DFT results

Q: What does r²SCAN+rVV10 with HSE06 band edges give for a film of B1 magnesium oxide (100) on hexagonal silicon nitride (101̄0)?
A: The valence offset (film less substrate) is -2.07 eV and the conduction offset (film less substrate) is -1.16 eV.